When Cd substituting for Sn in Cu4ZnSn in F-43m (1 in 4) is calculated with DFT-r2SCAN, the electronic density of states near the Fermi level (within about 0.4 eV) is 0.340 states/eV per atom.
We ran optB88-vdW on TiRu3RhAl3 in #99 and found that its electronic density of states near the Fermi level (within about 0.4 eV) is 0.541 states/eV per atom.
We ran rMS-RPBEl on HfPt6Ga in P4/mmm and found that its electronic density of states near the Fermi level (within about 0.4 eV) is 0.466 states/eV per atom.
When Zr substituting for Sc in ScTiMn4 in F-43m (1 in 4) is calculated with SCAN (remark: doubtful), the electronic density of states near the Fermi level (within about 0.4 eV) is 0.689 states/eV per atom, the DOS spin polarization near EF is 16.65 %, the total spin moment per cell is 14.36 Bohr magnetons and the maximum site-projected spin moment is 1.379 Bohr magnetons.
We ran r²SCAN+SOC on a Sn substitutional on As in Zr5Pb3As in #193 (sublattice concentration 1/4) and found that its electronic density of states near the Fermi level (within about 0.4 eV) is 0.507 states/eV per atom.
We ran DFT-r2SCAN on the neutral Mg vacancy in Mg2VRh5B2 in #127 (calculated in a cell of 40 atoms) and found that its electronic density of states near the Fermi level (within about 0.4 eV) is 0.360 states/eV per atom, its DOS spin polarization near EF is 16.47 %, its total spin moment per cell is 0.985 Bohr magnetons and its maximum site-projected spin moment is 0.316 Bohr magnetons.
When a neutral Sn-on-Cu antisite (site 1 of 2) in AgCu4AuSn2 in Amm2 (32-atom cell) is calculated with DFT-r2SCAN, the electronic density of states near the Fermi level (within about 0.4 eV) is 0.255 states/eV per atom.
When a Cl substitutional on N (site 2 of 2) in Nb4Cr4CN3 in #38 (sublattice concentration 1/6) is calculated with DFT-PBEsol, the electronic density of states near the Fermi level (within about 0.4 eV) is 0.465 states/eV per atom.
We ran DFT-r2SCAN on Mn2Ni5Si in #55 and found that its electronic density of states near the Fermi level (within about 0.4 eV) is 0.418 states/eV per atom, its DOS spin polarization near EF is -4.18 % and its maximum site-projected spin moment is 3.692 Bohr magnetons.
When the neutral Sn vacancy in Au2Cu2Sn in #127 (calculated in a cell of 30 atoms) is calculated with r²SCAN+SOC, the electronic density of states near the Fermi level (within about 0.4 eV) is 0.288 states/eV per atom.
When Ta substituting for Ti in gamma-TiAl in P4/mmm (1 in 16) is calculated with DFT-PBEsol, the electronic density of states near the Fermi level (within about 0.4 eV) is 0.862 states/eV per atom.
We ran DFT-HSE06 on a La substitutional on Ca in Ca2Ni4InSb3 in #21 (sublattice concentration 1/6) and found that its electronic density of states near the Fermi level (within about 0.4 eV) is 0.387 states/eV per atom.
We ran r²SCAN+SOC on Sr2Pt3AuGa4 in #21 and found that its electronic density of states near the Fermi level (within about 0.4 eV) is 0.467 states/eV per atom.
When Ta in #229 is calculated with SOGGA11, the electronic density of states near the Fermi level (within about 0.4 eV) is 1.323 states/eV per atom.
When a W substitutional on Si in Co2FeSi in #225 (sublattice concentration 1/8) is calculated with DFT-PBEsol, the electronic density of states near the Fermi level (within about 0.4 eV) is 0.924 states/eV per atom, the DOS spin polarization near EF is -59.39 %, the total spin moment per cell is 39.15 Bohr magnetons and the maximum site-projected spin moment is 2.697 Bohr magnetons.
When a neutral N interstitial in Rh3Pt in #221 (calculated in a cell of 32 atoms) is calculated with r²SCAN+SOC, the electronic density of states near the Fermi level (within about 0.4 eV) is 1.383 states/eV per atom.